Q: What does transition-state theory on RPBE//r²SCAN+rVV10 give for the reaction SiH4(g) + Cl* → SiH3* + HCl(g) (exchange with a surface group; the two bonds swap partners) at a surface Si atom that is rebonded to a step on Cl-covered Si(001)-2×1 with rebonded SB steps (4.73 nm² cell) (remark: not checked against measurements)?
A: The log10 of the rate in s⁻¹ per unoccupied site for gas-phase reactant at 1 Torr crossing the barrier at 400 °C is -14.9, the log10 of the rate in s⁻¹ per unoccupied site for gas-phase reactant at 1 Torr crossing the barrier at 600 °C is -10.6, the log10 of the rate in s⁻¹ per unoccupied site for gas-phase reactant at 1 Torr crossing the barrier at 800 °C is -7.9 and the log10 of the rate in s⁻¹ per unoccupied site for gas-phase reactant at 1 Torr crossing the barrier at 1000 °C is -6.0.

Task: estimate the r2SCAN meta-GGA result for O-site F in amorphous In-Ga mixed oxide ([In]:[Ga] = 1:2) (O site with bonds to Ga (1.81, 1.86 Å) and In (2.06 Å) before defect formation, εF at the CBM, μ = ½E(F₂) and ½E(O₂)) (remark: a learned potential made the glass; not checked against measurements; one site in one model).
Answer: energy required to form the defect in charge state +1 -0.43 eV

Q: What does HSE06 hybrid DFT give for m-phase HfO₂ (P21/c) containing lanthanum at 6.25% and molybdenum at 3.12% of all cations (0 GPa, Hf₂₉La₂MoO₆₄ quasirandom supercell, single configuration)?
A: The average low-frequency dielectric constant at constant strain is 19.7, the lowest principal low-frequency permittivity at constant strain, electronic plus ionic is 15.8, the intermediate principal static dielectric constant at constant strain is 20.1 and the maximum principal static dielectric constant, strain-clamped is 23.2.

Q: What does LAK on r²SCAN geometries give for a Zn atom (bonded to 4 O; to 5 O without the defect; 3.43 Å from the defect) at interstitial H (charge -1; as a hydroxyl; nearest metals In at 2.2 Å, Zn at 2.4 Å, Zn at 2.5 Å, In at 2.5 Å and In at 2.9 Å) in amorphous multicomponent oxide with In, Ga and Zn cations in a mole ratio of 5:1:6 (remark: such values missed their lab check; a learned potential made the glass; metals trap two of the electrons, and in HSE06 such forms are almost never as stable as charge +1; includes a lasting rearrangement of the glass)?
A: The C_Q(⁶⁷Zn) is -16.9 MHz.

Task: estimate the PBEsol ΔSCF on r²SCAN+rVV10 geometries result for a C atom (bonded to H and 2 C, and to 2 W of the surface; one of 2 alike) of intact adsorbed (2,4-dimethylpentadienyl)(ethylcyclopentadienyl)ruthenium on bare W(110) slab (θ = 0.88 nm⁻²) (remark: its lab check passed, but had no case like this; partly dissociated, with a bond stretched by over 18%).
Answer: Fermi-referenced C 1s XPS binding energy calibrated to a single measured peak 284.51 eV

Q: What does LAK on r²SCAN geometries give for an O atom (bonded to 2 Ga and 1 Zn at 1.88 to 1.99 Å) in amorphous ternary oxide containing gallium and zinc in a mole ratio of 5 to 1 (quenched structure 2, no defects) (remark: such values missed their lab check; a learned potential made the glass)?
A: The ¹⁷O quadrupole coupling C_Q (eQV_zz/h) is 2.77 MHz.

Q: What does r²SCAN+rVV10 give for a Cl atom (in Cl3Si; bonded to Si; one of 3 alike) of reacted SiCl4 (split into Cl3Si (on Ge) and Cl (on Ge)) on adsorbate-free Ge(100) with buckled Ge-Ge dimers in a p(2×2) arrangement (θ = 0.78 nm⁻²) (remark: other products may be lower)?
A: The Cl-Si bond distance is 2.04 Å and the height above the topmost non-hydrogen atom of the adsorbate-free surface is 2.7 Å.

Q: What does r2SCAN meta-GGA give for an In atom (with a share of the trapped electrons; neighbours O at 2.08, 2.20, 2.21 and 2.28 Å; nearest metal Zn at 2.98 Å; 2.12 Å from the defect) at an O vacancy (charge 0; the missing O was bonded to 4 In; nearest metals In at 2.0 Å, In at 2.1 Å, In at 2.3 Å, In at 2.4 Å and In at 3.5 Å) in amorphous ternary oxide containing indium and zinc in a mole ratio of 5 to 1 (remark: not checked against measurements; a learned potential made the glass; it may ionize in a larger cell; with the core hole its sign may differ)?
A: The initial-state indium 1s core-electron binding energy minus its mean value in the film without defects is 0.23 eV and the initial-state ΔBE(In 1s) vs. the same atom without the defect is 0.26 eV.